hexagonal La2O3 in P-3m1, N on O's site next to N on O's site, charge +2, spin 1, on the O site with 6 La at a mean 2.73 Å and the O site with 4 La at a mean 2.39 Å, about Cs symmetry, nucleus: La with 5 O at 2.28 to 2.66 Å and 2 N at 2.47 to 3.04 Å, 3.04 Å from the atom with the most spin, mean of 2 alike / r²SCAN on HSE06 geometries (remark: the isotropic part lacks core polarization) / isotropic HFCC for lanthanum-139 38.6 MHz / anisotropic ¹³⁹La hyperfine coupling constant b (A∥ = a + 2b) 7.89 MHz